We ran rev-vdW-DF2 on CHOH adsorbate on Ru(10-15) with a preadsorbed Me-amd density of 2.4 nm⁻² (1.69 nm² cell, Me-amd: N,N'-dimethylacetamidinate) (remark: this method missed its lab check on clean surfaces; the clean surface's cell may differ in width) and found that its ΔE_ads relative to the clean surface (positive = weaker adsorption) is 0.12 eV.
When COOH on the hfac-covered Ir(111) surface (1.9 hfac nm⁻²) (1.61 nm² cell, hfac: hexafluoroacetylacetonate) is calculated with rev-vdW-DF2 (remark: this method missed its lab check on clean surfaces; the clean surface's cell may differ in width), the ΔE_ads relative to the clean surface (positive = weaker adsorption) is 0.13 eV.
We ran optB88-vdW//rev-vdW-DF2 on MoCp2Cl2 adsorbed on Mo(110) precovered with 9.1 O per nm² (1.75 nm² cell) (remark: the same calculation in rev-vdW-DF2 missed its lab check on clean surfaces; an adsorbed state may be short-lived; it may split as it lands; it binds differently on the clean surface) and found that its ΔE_ads relative to the clean surface (positive = weaker adsorption) is 0.46 eV.
When SiH2Cl2 adsorbed on Si-terminated C54-TiSi2(111) precovered with 10.3 CH3 per nm² (1.36 nm² cell) is calculated with rev-vdW-DF2 (remark: this method missed its lab check on clean surfaces; the surface itself rearranges; the layer rearranges into a lower form than its reference; an adsorbed state may be short-lived; the layer has a lower arrangement that the search missed; may include a further rebuilding of the surface; it binds differently on the clean surface), the ΔE_ads relative to the clean surface (positive = weaker adsorption) is 0.19 eV.
When SiH3SiH2 adsorbed on Rh(211) with an Si precoverage of 3.7 nm⁻² (1.07 nm² cell) is calculated with r2SCAN+rVV10//rev-vdW-DF2 (remark: the same calculation in rev-vdW-DF2 missed its lab check on clean surfaces; a bond is so stretched that an adsorbate may be little more than its pieces; a pose with a barely broken bond is lower; an adsorbed state may be short-lived; the clean surface was searched harder than the layer; the slab's lower magnetic state isn't used), the ΔE_ads relative to the clean surface (positive = weaker adsorption) is 0.16 eV.
We ran r2SCAN+rVV10//rev-vdW-DF2 on adsorbed CH2CCH2 on the Ni-terminated δ-phase Ni2Si(100) slab (lattice parameters b < a < c) with a preadsorbed SiCl coverage of 8.6 nm⁻² (1.05 nm² cell) (remark: the same calculation in rev-vdW-DF2 missed its lab check on clean surfaces; the layer has a lower arrangement that the search missed; it binds differently on the clean surface) and found that its ΔE_ads relative to the clean surface (positive = weaker adsorption) is 1.73 eV.
When atomic I adsorbed on Si-terminated CoSi2(111) precovered with 1.3 iPr-amd per nm² (1.49 nm² cell, iPr-amd: N,N'-diisopropylacetamidinate) is calculated with r2SCAN+rVV10//rev-vdW-DF2 (remark: the same calculation in rev-vdW-DF2 missed its lab check on clean surfaces; the clean surface's cell may differ in width), the ΔE_ads relative to the clean surface (positive = weaker adsorption) is -0.09 eV.
When Al(C2H5)3 adsorbed on (111)-oriented, Al/Sc-terminated Al3Sc after prior adsorption of 5.2 C2H5 per nm² (1.16 nm² cell) is calculated with RPBE//rev-vdW-DF2 (remark: the same calculation in rev-vdW-DF2 missed its lab check on clean surfaces; it binds differently on the clean surface), the ΔE_ads relative to the clean surface (positive = weaker adsorption) is 0.40 eV.
We ran optB88-vdW//rev-vdW-DF2 on atomic I on the (100) facet of CoSi with mixed Co/Si termination in the presence of 1.9 Cp ligands per square nanometre (1.56 nm² cell) (remark: the same calculation in rev-vdW-DF2 missed its lab check on clean surfaces; the clean surface's cell may differ in width) and found that its ΔE_ads relative to the clean surface (positive = weaker adsorption) is -0.13 eV.
When WBr5 adsorbed on the silicon-terminated (112) face of tetragonal WSi2 already covered with 5.6 bromine atoms per square nanometer (1.24 nm² cell) is calculated with rev-vdW-DF2 (remark: this method missed its lab check on clean surfaces; the surface itself rearranges; the layer rearranges into a higher form than its reference, and a lower one may exist; the layer has a lower arrangement that the search missed; it binds differently on the clean surface), the ΔE_ads relative to the clean surface (positive = weaker adsorption) is 2.97 eV.